{"compound": "CH adsorbed on Co/Si-terminated CoSi(100) precovered with 12.8 Si per nm²", "system": "1.17 nm² cell", "method": "rev-vdW-DF2", "remark": "this method missed its lab check on clean surfaces", "formation energy (against CH4(g) and H2(g)) [eV]": 1.60, "change in adsorption energy from the clean surface (positive if weaker) [eV]": 0.34}
{"compound": "dried a-SiO2 with strained, exposed Si sites and 1.4 free OH/nm²", "system": "reaction HfCl4 → HfCl3* + Cl*, 1.45 nm² of surface per supercell", "method": "r2SCAN+rVV10", "remark": "one patch of a glass that a learned potential made; other bonds change too; the slab has a lower form", "length of the new Cl-Si bond in the product [Å]": 2.02}
{"compound": "the gas-phase dissociative ionization e⁻ + SnCl2Br2 → SnCl2Br + Br⁺ + 2 e⁻", "method": "ωB97M-V//ωB97X-D3(BJ)", "remark": "not checked against measurements", "thermochemical threshold energy at 0 K [eV]": 14.64}
{"compound": "Si(GeH3)2(OH)-GeH3 + H2O2 reaction in water (Si–Ge bond oxidation, cluster model of SiGe)", "system": "microsolvated by 3 additional H2O, etchant at 1 M, multistep oxidative route, not the lowest identified", "method": "LC-ωPBE-D3(BJ)/SMD//B3LYP-D4", "remark": "this method missed its lab check; ωB97M-V's barriers for Ge and SiGe are far above those from measured etch rates", "Gibbs energy barrier at 25 °C (largest rise from the reactants or any minimum reached first) [kJ/mol]": 115.4}
{"compound": "diamond cubic Si", "space_group": "Fd-3m", "system": "Nb on Si's site, charge -1, 2 unpaired electrons, no free-carrier scattering, 1e20 defects/cm³", "method": "r2SCAN + T-matrix and Boltzmann transport", "remark": "this method missed its lab check on dopants that give free carriers; leaves out scattering by the defect's spin or reorientation", "mean phonon-defect scattering rate from the mass change alone (1 THz) [ns⁻¹]": 0.16, "mean phonon-defect scattering rate from the mass change alone (1.5 THz) [ns⁻¹]": 1.0, "mean phonon-defect scattering rate from the mass change alone (2 THz) [ns⁻¹]": 4.7, "mean phonon-defect scattering rate from the mass change alone (3 THz) [ns⁻¹]": 130, "mean phonon-defect scattering rate from the mass change alone (4 THz) [ns⁻¹]": 94, "mean phonon-defect scattering rate from the mass change alone (6 THz) [ns⁻¹]": 51}
{"compound": "baddeleyite-type HfO2", "system": "oxygen divacancy, charge +1, spin 1/2, on the O site with 4 Hf at a mean 2.20 Å and the O site with 3 Hf at a mean 2.08 Å, about C1 symmetry, nucleus: Hf with 6 O at 2.04 to 2.22 Å, 6.28 Å from the atom with the most spin", "method": "hybrid DFT (HSE06)", "net spin on the atom (in its Voronoi cell) [electrons]": 0.090, "net s spin on the atom (in its PAW sphere) [electrons]": 0.001, "net p spin on the atom (in its PAW sphere) [electrons]": 0.003, "net d spin on the atom (in its PAW sphere) [electrons]": 0.038}
{"compound": "acetylacetone (enol) adsorbed on Si0.5Ge0.5(100), with OH on each dimer's Si and H on its Ge, on alternate sides of the row", "system": "coverage 0.82 per nm², reacted: 1 of its O on 1 Si, 1 of its C on 1 Ge, inserted into a surface bond, and in the surface 1 Ge-Si bond opened", "method": "rev-vdW-DF2//r2SCAN+rVV10", "remark": "not checked against measurements; one random arrangement of the alloy; other products may be lower", "reactive adsorption energy from the gas (negative if exothermic) [eV]": -0.80}
{"compound": "gas-phase reaction AlH(CH3)F → Al(CH2)F + H2", "method": "transition-state theory on ωB97M-V//PBE0-D3(BJ) with Lindemann falloff", "remark": "this method missed its lab check on main-group rates", "log10 of the rate constant in s⁻¹ (300 °C, in 100 Pa of N2)": -16.5}
{"compound": "zinc blende CdS", "space_group": "F-43m, No. 216", "system": "substitutional Ta on the Cd site", "method": "hybrid DFT (HSE06)", "remark": "spin-orbit coupling matters here, and is left out; less sure for a partly filled d or f shell", "transition level above valence band (+3/+2) [eV]": 1.08, "transition level below conduction band (+3/+2) [eV]": 1.03, "transition level above valence band (+2/+1) [eV]": 1.49, "transition level below conduction band (+2/+1) [eV]": 0.62}
{"compound": "wurtzite AlN", "space_group": "P63mc", "system": "K on Al's site, in its lowest form at each charge", "method": "DD-r2SCAN", "remark": "the spin is unsure; not checked against measurements", "lowest principal value of the elastic dipole (positive if it expands the crystal) (charge 0) [eV]": 18.5, "middle principal value of the elastic dipole (positive if it expands the crystal) (charge 0) [eV]": 22.6, "highest principal value of the elastic dipole (positive if it expands the crystal) (charge 0) [eV]": 23.1}
{"compound": "TiN", "method": "r2SCAN+SOC", "remark": "not checked against measurements", "ballistic conductance per area (across the (001) plane) [×10¹⁵ S/m²]": 1.13, "ballistic conductance per area (across the (110) plane) [×10¹⁵ S/m²]": 1.26, "ballistic conductance per area (across the (111) plane) [×10¹⁵ S/m²]": 1.32, "ballistic conductance per area (mean over all planes) [×10¹⁵ S/m²]": 1.25}
{"compound": "single magnesium atom substituted into the molybdenum lattice 3.0 Å beneath the (100) face", "method": "rev-vdW-DF2", "height of Mg above the clean surface's top atoms [Å]": -3.04, "displacement of Mg from the lattice site [Å]": 0.01, "distance from Mg to the nearest Mo [Å]": 2.76, "Bader charge of Mg [e]": 1.48, "largest displacement of a host atom [Å]": 0.11}
{"compound": "amorphous oxide of Ga and Zn in the atomic ratio 5:1", "system": "O atom (bonded to 2 Ga and 1 Zn; 3.75 Å from the defect) at an O vacancy holding one H (charge +1; as H on metal; the missing O was bonded to 3 Ga; nearest metals Ga at 1.7 Å, Ga at 1.8 Å, Ga at 2.2 Å, Ga at 3.5 Å and Ga at 3.5 Å)", "method": "LAK on r2SCAN geometries", "remark": "such values missed their lab check; a learned potential made the glass", "quadrupole coupling C_Q of ¹⁷O [MHz]": 4.87}
{"compound": "elementary step AlBr2Cl* + * → AlBr2* + Cl* on Al3Ta(110) with Al termination", "method": "r2SCAN+rVV10//rev-vdW-DF2", "remark": "the same calculation in rev-vdW-DF2 missed its lab check; no saddle was found on the path; the top lies below the separated reactants or products", "energy of the proposed path's top above the adsorbed reactant [eV]": 0.39, "energy of the proposed path's top relative to the gas-phase reactant [eV]": -2.13}
{"compound": "amorphous In-Ga-Zn oxide (In:Ga:Zn = 3:1:1)", "system": "O atom (bonded to 2 In and 1 Ga; 3.55 Å from the defect) at an O vacancy (charge +2; the missing O was bonded to 2 In and 1 Zn; nearest metals In at 2.6 Å, In at 2.6 Å, Zn at 2.9 Å, Ga at 3.1 Å and In at 3.5 Å)", "method": "HSE06 on r2SCAN geometries", "remark": "such values missed their lab check; a learned potential made the glass; includes a lasting rearrangement of the glass", "quadrupole coupling C_Q of ¹⁷O [MHz]": 5.78}
{"compound": "the gas-phase dissociative ionization e⁻ + TiI2 → TiI + I⁺ + 2 e⁻", "method": "CCSD(T)//ωB97X-D3(BJ)", "remark": "not checked against measurements; includes a large, rough spin-orbit shift", "thermochemical threshold energy at 0 K [eV]": 13.97}
{"compound": "one H atom captured in an O vacancy in a-InGaZnO_x (In:Ga:Zn = 1:3:6)", "system": "average of 8 sites, each surrounded by 1 Ga + 3 Zn", "method": "hybrid DFT (HSE06)", "remark": "a learned potential made the glass; not checked against measurements", "lowest single-hop barrier (charge +1, from H on metal to a hydroxyl) [eV]": 1.33}
{"compound": "cubic IrAl", "space_group": "Pm-3m, No. 221", "system": "interstitial Al", "method": "DFT (r2SCAN)", "remark": "not checked against measurements; a lower path may exist", "migration volume [Å³]": 0.1, "Vineyard attempt frequency [THz]": 3.6, "magnitude of the saddle's imaginary frequency [THz]": 1.7}
{"compound": "gaseous CoCl2(tmeda)", "system": "name: dichloro(tetramethylethylenediamine)cobalt", "method": "ωB97M-V without VV10//ωB97X-D3(BJ)", "remark": "not checked against measurements", "mean static electronic polarizability [Å³]": 21.4}
{"compound": "the gas-phase dissociative ionization e⁻ + PEt → P⁺ + C2H5 + 2 e⁻", "method": "r2SCAN-D4//ωB97X-D3(BJ)", "remark": "not checked against measurements", "thermochemical threshold energy at 0 K [eV]": 13.13}
{"compound": "bare Cu(111) slab", "system": "reaction HfCp(NMe2)3 → C11H22HfN3* + H* (by C-H scission; HfCp(NMe2)3 = (cyclopentadienyl)tris(dimethylamido)hafnium) at a full inhibitor layer of pyrrole (bound by pyrrole → C4H4N* + ½ H2; 4.0 per nm²), less one molecule per cell,, 10 Pa gas pressure, 1.48 nm² cell", "method": "transition-state theory on optB88-vdW//r2SCAN+rVV10", "remark": "not checked against measurements; a product has no bond to the surface, and might desorb; assumes that the H is carried off; with estimated vibrations", "log10 of the net rate per site in s⁻¹, ignoring competing reactions (150 °C)": 4.1, "log10 of the net rate per site in s⁻¹, ignoring competing reactions (250 °C)": 3.8, "log10 of the net rate per site in s⁻¹, ignoring competing reactions (350 °C)": 3.0}
{"compound": "amorphous indium gallium zinc oxide with an atomic ratio of In:Ga:Zn = 3:2:1", "system": "O atom (bonded to 2 Ga and 1 Zn; 2.69 Å from the defect) at an O vacancy holding one H (charge -1; as H on metal; the missing O was bonded to 2 In, 1 Ga and 1 Zn; nearest metals Ga at 2.1 Å, In at 2.1 Å, Zn at 2.4 Å, In at 2.5 Å and In at 3.6 Å)", "method": "DFT (r2SCAN)", "remark": "such values missed their lab check; a learned potential made the glass; metals trap two of the electrons, and in HSE06 such forms are almost never as stable as charge +1; includes a lasting rearrangement of the glass", "quadrupole coupling C_Q of ¹⁷O [MHz]": 3.22, "field-gradient asymmetry η": 0.42}
{"compound": "hydroxylated anatase-phase TiO2(001) at a terminal OH density of 4.7 nm⁻²", "system": "etch step *Ti + *OH + HCl(g) + H2O(g) → *Ti-Cl + H2O(g) + H2O(g) (HCl turning OH into H2O, with H2O as the proton's relay), periodic surface cell, 1.28 nm² in area", "method": "r2SCAN+rVV10", "remark": "the saddle covers only a later part of the step", "Ti-Cl distance at the transition state (a bond that the reaction forms) [Å]": 3.11, "O-H distance at the transition state (a bond that the reaction forms, shorter of two) [Å]": 1.03, "O-H distance at the transition state (a bond that the reaction forms, longer of two) [Å]": 1.43, "Cl-H distance at the transition state (a bond that the reaction breaks) [Å]": 1.90, "O-H distance at the transition state (a bond that the reaction breaks) [Å]": 1.05, "O-Ti distance at the transition state (a bond that the reaction breaks) [Å]": 1.82}
{"compound": "dissociation of adsorbed CH3CHCH into CH2CHCH* and H* on Si-terminated t-MoSi2(112) (tetragonal)", "method": "optB88-vdW//rev-vdW-DF2", "remark": "not checked against measurements", "reaction energy (each species adsorbed separately) [eV]": -0.28}
{"compound": "reaction cyclo[C(CHC)CHCHCHCH]* → CHCHCHC(CH)CHC* on Rh(111) precovered with 4.0 CO per nm²", "system": "slab area 1.01 × 10⁻¹⁴ cm² per cell", "method": "optB88-vdW//rev-vdW-DF2", "remark": "the same calculation in rev-vdW-DF2 missed its lab check on clean surfaces' barriers", "activation barrier from the adsorbed reactant [eV]": 1.24, "reverse activation barrier from the adsorbed product [eV]": 0.50, "energy of the transition state less that on the clean surface, both relative to the gas [eV]": -0.24}
{"compound": "addition reaction MoO2I2 + Si2H6 → MoO(SiH3O)(SiH3)I2 in the gas phase", "method": "r2SCAN-D4//ωB97X-D3(BJ)", "remark": "not checked against measurements", "reaction enthalpy at 298 K [kJ/mol]": -48.7}
{"compound": "W2/MoS2 monolayer, freestanding, with 1 in 16 top S atoms vacant", "system": "before reaction with the surface", "method": "rev-vdW-DF2", "remark": "the same calculation in r2SCAN+rVV10 missed its lab check; only one of the forms has an atom in the vacancy; rests on an intact structure that is metastable against reacting with the surface; the flat form isn't level", "energy of the heaped or upright form less the flat-lying form [eV]": 3.51}
{"compound": "the first intermediate in the aqueous cleavage of the Si-N bond of Si(OH)2F-NHSiH3 (a cluster model of silicon nitride) by OH⁻", "system": "3 further explicit waters, etchant at 1 mol/L, associative path; at this point: adduct", "method": "ωB97M-V/SMD//B3LYP-D4", "Si-N Wiberg bond order (bond to the leaving group)": 0.70, "intrinsic atomic orbital charge on the central Si [e]": 1.86, "intrinsic atomic orbital charge on the leaving N [e]": -1.18}
{"compound": "gaseous ZrCl(OEt)", "system": "name: chloro(ethoxo)zirconium", "method": "r2SCAN-D4//ωB97X-D3(BJ)", "remark": "not checked against measurements", "anion vertical detachment energy [eV]": 0.92}
{"compound": "interstitial H near the interface of amorphous Al2O3 on amorphous InGa3Zn2O8", "system": "1.4 Å into the amorphous InGa3Zn2O8 from interface 2, bonded to 1 O at charge +1, bonded to 2 Ga at charge -1", "method": "hybrid DFT (HSE06)", "remark": "one site in one model; a metastable level; the glass itself may hold the carrier; this method missed its lab check", "transition level above valence band of amorphous InGa3Zn2O8 (0/-1) [eV]": 1.96, "transition level below conduction band of amorphous InGa3Zn2O8 (0/-1) [eV]": 0.90, "transition level above valence band of amorphous Al2O3 (0/-1) [eV]": 1.58, "transition level below conduction band of amorphous Al2O3 (0/-1) [eV]": 3.86}
{"compound": "low-density amorphous structure of InGaZnO4 at 4.75 grams per cubic centimetre", "system": "Ga atom (bonded to 4 O; 2.85 Å from the defect) at interstitial H (charge -1; as a hydroxyl; nearest metals In at 2.7 Å, In at 2.8 Å, In at 2.8 Å, Ga at 2.8 Å and Ga at 2.9 Å)", "method": "DFT (r2SCAN)", "remark": "such values missed their lab check; a learned potential made the glass; it may ionize in a larger cell; metals trap two of the electrons, and in HSE06 such forms are almost never as stable as charge +1; includes a lasting rearrangement of the glass", "quadrupole coupling C_Q of ⁷¹Ga [MHz]": -10.4, "field-gradient asymmetry η": 0.78}
{"compound": "orthorhombic TiSi2", "space_group": "Fddd, No. 70", "system": "vacancy-assisted Ni migration, substitutional on the Ti site, paired with V_Ti, lattice parameters a < b < c", "method": "PBEsol on r2SCAN geometries", "remark": "the same calculation in r2SCAN missed its lab check; an upper bound; may be too low, as another hop didn't converge", "activation energy of diffusion at a fixed vacancy concentration [eV]": 3.67}